- KSc2Os (P4/nmm), (001) surface: r2SCAN surface energy σ 0.10 J/m²
- cubic Cu₃O₁₂Ta₄(321) (Im-3): r2SCAN surface energy σ 1.32 J/m²
- rhombohedral La₂O₅Sr₂(0001) (R-3m): r2SCAN+rVV10 surface energy σ 0.47 J/m²
- Mg3Ga3N5 (R3m), (11-20) surface: r2SCAN surface energy σ 1.66 J/m²
- orthorhombic O₄RbTc(111) (Pbcn): r2SCAN+rVV10 surface energy σ 0.22 J/m²
- Hf15WO32 (P1), (11-1) surface: r2SCAN surface energy σ 1.78 J/m²
- tetragonal Pt₂Zn(101) (I4/mmm): r2SCAN surface energy σ 1.74 J/m²
- rhombohedral B₄CZr₃(10-14) (R-3m): r2SCAN surface energy σ 3.17 J/m²
- YFe4Pt2 (P42/mnm), (210) surface: r2SCAN surface energy σ 1.83 J/m²
- tetragonal Ge₃Mo₅(100) (I4/mcm): r2SCAN surface energy σ 1.74 J/m²
- hexagonal Ge₃LaTi(10-12) (P6₃/mmc): r2SCAN surface energy σ 1.28 J/m²
- trigonal As₃B₄S₄(11-23) (P312): r2SCAN+rVV10 surface energy σ 0.96 J/m²
- cubic Bi₃O₁₁Ti₃(110) (Pn-3): r2SCAN surface energy σ 0.85 J/m²
- orthorhombic BaNiO₂(110) (Pnma), no spin: r2SCAN+rVV10 surface energy σ 0.87 J/m²
- tetragonal Ir₂RuZr(111) (P4/mmm): r2SCAN surface energy σ 2.40 J/m²
- monoclinic N₃ScTi₅(010) (C2/m): r2SCAN surface energy σ 1.95 J/m²